Computed values

Formula	Case	Functional	Remark	C-H distance in the transition state (breaking bond) [Å]	Magnitude of the transition state's imaginary frequency (rigid slab) [cm-1]	Net Bader charge on the adsorbate in the transition state [e]	Zero-point correction to the forward barrier [eV]
reaction Ti(N(CH3)2)2Cl2* → Ti(CH3NCH2)(N(CH3)2)Cl2* + H* on Al-terminated Al3Ti(110) precovered with 8.6 Cl per nm²	1.4 nm² cell	rev-vdW-DF2	the surface itself rearranges; may include a further rebuilding of the surface; the layer is metastable	1.89	380	-0.18	-0.12